First-principles data

baddeleyite-type HfO2, Lu_{Hf}-Sc_{Hf}, in its lowest form at each charge / DD-r²SCAN (remark: the pair may not be bound; its two charges lie on unlike sites or axes; not checked against measurements) / ε(2−/0) − Ev: 1.29 eV / ∂(ε(0/-2) − E_VBM)/∂P: -1 meV/GPa / pressure derivative of the (0/-2) level depth below the conduction-band minimum: 9 meV/GPa
interfacial N dangling bond backed by three Ga, with H added, in Si3N4/GaN(1-100), 0.8 Å into the GaN from interface 1 / HSE06 (remark: one site in one model; a lower structure may be missing; not checked against measurements) / H binding energy (positive if bound) relative to interstitial H 5.3 Å into GaN, Fermi level at the GaN VBM: 0.87 eV / H binding energy, interstitial reference 5.3 Å into the GaN (positive = bound), EF at the GaN midgap: 3.45 eV / binding energy of H (positive for bound) referenced to the H interstitial 5.3 Å deep in GaN, EF at the conduction-band minimum of GaN: 2.62 eV
HfSiO4 (space group I41/amd), P on Si's site next to Y on Hf's site, in its lowest form at each charge / HSE06 (remark: the supercell may bias an open shell's anisotropy; it may have changed its form; not checked against measurements) / Fermi level above EV at which the stable charge state changes between +1 and 0, with -2% biaxial strain in the (001) plane: 0.015 eV
4H-CSi, Si_{C}-V_{C}, on the hexagonal site of C and the quasi-cubic site of C, net spin 0 μB at charge 0 and 1 μB at charge -1 / DD-r²SCAN / ΔQ (0/-1): 1.61 amu^½ Å / maximum displacement of any atom between the q = 0 and q = -1 geometries: 0.13 angstrom
amorphous indium zinc oxide with an atomic In:Zn ratio of 1:3, O atom (bonded to 1 In and 3 Zn; 3.64 Å from the defect) at interstitial H (charge +1; as a hydroxyl; nearest metals Zn at 2.4 Å, Zn at 2.4 Å, Zn at 2.5 Å, Zn at 2.5 Å and In at 3.0 Å) / HSE06 on r²SCAN geometries (remark: such values missed their lab check; a learned potential made the glass; includes a lasting rearrangement of the glass; the sign means little, as η is near 1) / ¹⁷O QCC (C_Q): 1.65 MHz
low-density a-InGaZnO4 (ρ = 4.75 g/cm³), O atom (neighbours Zn at 1.89 Å (which has 3 O), Zn at 1.96 Å (4 O), Zn at 2.00 Å (4 O), Zn at 2.04 Å (4 O); 2.74 Å from the defect) at an O vacancy (charge +2; the missing O was bonded to 1 In and 3 Zn; nearest metals Zn at 2.0 Å, Zn at 2.5 Å, In at 2.5 Å, Zn at 2.9 Å and Zn at 3.2 Å), 1 eV broadening, energy scale calibrated to ZnO's measured peak / r²SCAN with a full core hole (remark: such values missed their lab check; a learned potential made the glass) / oxygen K-edge XAS onset (0.25 Mb cross-section threshold): 531.99 eV / center of gravity of the O K-edge absorption from 528 to 548 eV: 538.71 eV / O K-edge XAS peak position (1st of 3 peaks): 534.2 eV / O K-edge XAS peak position (peak 2 of 3): 537.1 eV / photon energy at the 3rd of 3 O K-edge absorption maxima: 546.9 eV
SiCl4(ads) on Ni(111) / rev-vdW-DF2 (remark: this method missed its lab check) / energy of adsorption (negative = exothermic): -0.44 eV / formation energy (gas-phase references: HCl, SiH4, H2): -3.60 eV
tungsten selenide (WSe2) (space group #194), 2H polytype, in shear on (0001) along [1-100], other stresses relaxed / r²SCAN+rVV10 / min. W-Se distance at max. stress (neighbors defined at zero strain): 2.53 angstrom / length of the longest original W–Se bond at the stress maximum: 2.53 angstrom
gaseous As(NEt2)2(OH)⁻, doublet, anion of: bis(diethylamino)(hydroxy)arsine / ωB97X-D3(BJ) (remark: the ion is at best metastable) / smallest arsenic–nitrogen internuclear separation (central atom to ligand): 1.880 angstrom / longest As–N distance from the central atom to a ligand: 2.035 angstrom / internuclear separation R(As–O): 2.057 angstrom / angle subtended at As by two N atoms: 87 degrees / smallest N–As–O bond angle: 87 degrees / maximum N–As–O valence angle: 165 degrees
hydroxylated α-Al2O3(0001) slab carrying 15.3 bridging OH groups per square nanometer of surface, C atom (in C4H13AlN; bonded to 3 H and N; one of 2 alike) of the adsorbed product of the step O-H* + AlH3(NEtMe2) → O-AlH2(NEtMe2)* + H2, coverage 0.73 per nm² / PBEsol ΔSCF on r²SCAN+rVV10 geometries (remark: not checked against measurements; the product may have lower forms) / core-level C 1s binding-energy shift (relative to C bonded to 3 H and N in gaseous AlH3(NEtMe2)): -1.84 eV
Ru(0001), with a quarter layer of O in hcp hollows (2×2), surface Ru atom (bonded to H, O and 9 Ru; 1.1 Å below the adsorbate-free surface's top heavy atom; one of 2 alike) beside reacted dicobalt hexacarbonyl tert-butylacetylene (split into C12H9Co2O6 (on O and Ru) and H (on Ru)), coverage 0.57 per nm² / r²SCAN on r²SCAN+rVV10 geometries (remark: other products may be lower) / ground-state q_Bader(Ru): 0.26 e / Ru Bader charge (core-hole state, incl. hole charge): -0.06 e / highest minus lowest initial-state Ru 3d5/2 core-level shift (CLS) among like atoms: 0.08 eV
Sc- and V-codoped o-HfO2 (Pca2₁), Sc at 9.38% and V at 9.38% of the cation sublattice, stress-free, one quasi-random Hf26Sc3V3O64 cell, uniform polarization reversal with oxygen crossing the cation planes, through Pbcm / LDA (remark: not checked against measurements) / energy barrier to polarisation reversal, ΔEb: 114.7 meV per formula unit / ΔE(reversed − initial), same dopant site occupancy: 4.6 meV per formula unit / half the switched polarization along c: 75.7 μC/cm2
additional cobalt atom in the amorphous GeSe matrix, charge -1, mean over cells' lowest sites / r²SCAN (remark: this method missed its lab check; a learned potential made the glass; charge or spin leaves the guest in some cells) / distance between Co and the closest atom: 2.29 angstrom
Q³ α-cristobalite SiO2(101) surface (4.9 SiOH nm⁻²), band of the bend of OH bonded to La and Si (mixed with the Si-O stretch of OH bonded to La and Si; the 3rd highest in wavenumber of 3 such; one mode per cell) at the reacting site before the step La-O-H* + Hf(NMe2)4 → La-O-Hf(NMe2)3* + HNMe2 (earlier: LaCp3 binds at O-H and loses Cp as CpH, then H2O replaces the grafted group's Cp with OH, releasing CpH (twice)), 1.6 nm² cell / r²SCAN+rVV10 (remark: not checked against measurements; other bonds also changed, which the equation doesn't show) / infrared band strength per cell for out-of-plane polarisation: 0.9 km/mol
Al(hfac)(CH3)2 adsorbed on Al/Cu-terminated θ-CuAl2(101), hfac: hexafluoroacetylacetonate / rev-vdW-DF2 (remark: this method missed its lab check on binding energies; some starts fell apart, so it may be short-lived) / G_ads (harmonic), 10 Pa, 200 °C: -0.18 eV / G_ads (harmonic), 10 Pa, 300 °C: 0.15 eV / G_ads (harmonic), 10 Pa, 400 °C: 0.47 eV
ZrSSe/ZrSe2 heterobilayer (top/bottom) in AbC/CaB stacking, upper layer Se-Zr-S bottom to top, sites lettered from the bottom, anions in capitals, strained to a common lattice / r²SCAN+rVV10 (remark: not checked against measurements) / relative energy with respect to AbC AbC stacking: 84.64 meV per unit cell / interlayer gap Δz between the interfacial atomic planes: 3.702 angstrom / electrostatic potential difference (vacuum above minus vacuum below): 93.1 mV
β-Si3N4(0001) with OH and NH coverages of 6.0 and 6.0 nm⁻², those unreacted N-H bonds that were held in place (8 per cell) around the step O-H* + SiMe3(NMe2) → O-SiMe3* + HNMe2, 1.5 nm² cell / finite-field PBEsol (remark: not checked against measurements; the product may have lower forms; each bond is taken as a local mode) / total IR int. of their str. modes (after step, out-of-plane E-field): 105 km/mol
CHCHCHCHCCHCH* fragmentation step giving CHCHCCHCH* + C2H2* on an Rh(100) slab / optB88-vdW//rev-vdW-DF2 (remark: not checked against measurements) / ΔrE for separately adsorbed species: -0.37 eV
antipolar Pbca-ZrO2 with 3.12% of the host cations replaced by beryllium and 1.56% of the oxygen sites left vacant to compensate, clamped to the polar phase's (111) plane at 0% biaxial strain, in its own lowest orientation, one quasi-random Zr31BeO63 cell / r²SCAN (remark: not checked against measurements) / calculated band-gap energy (counting any defect levels): 4.21 eV
Ir(111) with a quarter monolayer of O adsorbed at fcc hollows in a (2×2) pattern, Cl atom (bonded to Mo, and to Ir of the surface; Cl-Mo 2.54 Å, Cl-surface Ir 2.41 Å) of intact adsorbed MoOCl4, coverage 0.98 per nm² / RPBE ΔSCF on r²SCAN+rVV10 geometries (remark: its lab check passed, but had no case like this; at best metastable, as a reacted form is lower) / BE(Cl 2p3/2) relative to the Fermi edge with single-line experimental calibration: 198.20 eV
additional ruthenium atom in the amorphous CaMgSi2O6 matrix, charge +2, Fermi level at mid-gap, mean over cells' lowest sites / r²SCAN (remark: not checked against measurements; a learned potential made the glass) / insertion energy relative to bulk Ru: 3.09 eV / solution energy relative to a free ruthenium atom: -3.19 eV
monoclinic Ga2O3, Rh_{Ga}, on the Ga site with 6 O neighbours at a mean 2.00 Å, net spin 2 μB at charge +2 and 1 μB at charge +1 / r²SCAN + one-dimensional multiphonon theory with HSE06 coupling (remark: one charge would lose its carrier to a band; the host also self-traps holes; the repulsion is overstated; such values missed their lab check badly, and real capture can be far faster) / hole trapping cross-section at 300 K, direct multiphonon mechanism, trap charge +1 before capture: 1.8e-24 cm²
O vacancy with added 2 F near the interface of SiO2 on Si0.5Ge0.5(001) strained to Si, 0.3 Å into the Si0.5Ge0.5 from interface 1 / r²SCAN (remark: one site in one model; not checked against measurements) / total detachment energy of 2 F to free atoms at unchanged charge state 0: 10.00 eV / binding energy vs. 2 free F atoms (bound if > 0), Fermi energy at the valence-band maximum of Si0.5Ge0.5: 10.00 eV / Eb relative to 2 isolated F atoms (Eb > 0 if bound), EF at midgap of Si0.5Ge0.5: 10.00 eV / E_bind (positive = bound) referenced to 2 F atoms in vacuum, EF = EC of Si0.5Ge0.5: 10.00 eV
Ti3AlC(001)/a-HfO2/Ti3AlC(001) MIM structure, O atom (bonded to 3 Hf at 1.99 to 2.04 Å; 2.5 Å from the defect's centre; 4.7 Å into the amorphous HfO2 from the electrode's outer plane) at an O vacancy (3.8 Å into the amorphous HfO2 from the electrode's outer plane) in a stack / PBEsol ΔSCF on r²SCAN geometries (remark: atoms' shifts narrowly missed their lab check; one small model of the interface; the stack's own moments are left out; the oxide's binding energies are probably too high) / O 1s CEBE (zero at EF, scale calibrated to one measured line): 531.26 eV
O at an interstitial site near the interface between (0001)-oriented 4H-SiC and its Al2O3 overlayer, 5.2 Å into the amorphous Al2O3 from interface 2, the C face, (000-1), of 4H-SiC against Al2O3, bonded to 2 Al at charge 0, bonded to 3 Al at charge -2 / HSE06 (remark: one site in one model; one charge is only metastable; its depth differs with its charge; this method missed its lab check; includes rebonding) / optical transition level for charge -1 → -2 above EV of 4H-SiC: 2.35 eV / lattice relaxation energy following the vertical -1 → -2 transition: 2.78 eV / ΔQ (-1/-2): 16.5 amu^½ Å
P21/c monoclinic ZrO2 in which N occupies 1.56% and Cl occupies 1.56% of the anion sites, stress-free, Zr32O62NCl cell / r²SCAN+rVV10 (remark: not checked against measurements) / one third of the trace of the optical dielectric tensor: 4.99
an O vacancy with added F near the interface of Si4O5N2 on Si(001), 1.5 Å into the amorphous Si4O5N2 from interface 1 / HISS (remark: one site in one model; a metastable level in HSE06; the passivant doesn't stay bonded at the defect; its rebonding leaves an atom further out short of a bond; the same calculation in HSE06 missed its lab check) / ε(+1/0) − E_VBM, Si: 1.41 eV / ε(0/-1) − E_VBM, Si: 0.67 eV
diamond (C), Al_{C}-Be_{C}, charge 0, spin 1/2, about Cs symmetry, nucleus: C with 4 C at 1.53 to 1.55 Å, 2.41 Å from the atom with the most spin / r²SCAN on HSE06 geometries / Voronoi spin population of the atom: 0.029 electrons
amorphous oxide with a metal composition of In:Ga:Zn = 4:1:1, In atom (bonded to 5 O; 3.08 Å from the defect) at an O vacancy holding one H (charge +1; as H on metal; the missing O was bonded to 3 In; nearest metals In at 2.1 Å, In at 2.3 Å, In at 2.5 Å, In at 3.1 Å and In at 3.2 Å) / r²SCAN (remark: not checked against measurements; a learned potential made the glass; without the cell's charged background, about 0.2 eV higher per unit of positive charge; with the core hole its sign may differ) / In 1s BE shift (initial state only) vs. mean In BE of the defect-free film: 0.20 eV / ΔEB(In 1s, initial state) with respect to the same site in the defect-free cell: 0.13 eV
interfacial Ni at coincident Cu(111)/w-AlN(000-1) (N-terminated), one solute atom per 0.72 nm², matched at 13:9 surface cells, rotated by 13.9°, AlN strained by -2.2% and -2.2% / r²SCAN (remark: this method missed its lab check; an idealized interface, with no sites tried inside the AlN; the cell's two interfaces act on each other across the thin layer; the conductor would break within itself first; the fracture surfaces are metastable; includes a transfer of charge that parted faces wouldn't have) / Rice-Wang strengthening energy per solute atom (positive = strengthening, negative = embrittling), solute remaining on the AlN surface: -1.34 eV / ΔW_sep (solute on the AlN fracture surface): -0.30 J m-2
amorphous indium zinc oxide with an atomic In:Zn ratio of 2:1, O atom (bonded to 4 In; 2.95 Å from the defect) at an O vacancy with one H 3.1 Å away (charge -1; as H on metal; the missing O was bonded to 3 In; the metals nearest to the vacant site are In at 1.5 Å, In at 2.1 Å, In at 2.4 Å, Zn at 2.4 Å and In at 3.6 Å) / LAK on r²SCAN geometries (remark: such values missed their lab check; a learned potential made the glass; it may ionize in a larger cell; metals trap two of the electrons, and in HSE06 such forms are almost never as stable as charge +1; includes a lasting rearrangement of the glass) / ¹⁷O QCC (C_Q): -1.97 MHz
intermetallic Mo3Al (space group #223), vacancy-assisted Ga migration, starting from Ga on Mo's site and a vacancy of Mo, whose lowest pair has Ga moved to Al's site / optB86b-vdW on r²SCAN geometries (remark: the same calculation in r2SCAN missed its lab check; an upper bound) / Q at fixed vacancy concentration: 2.13 eV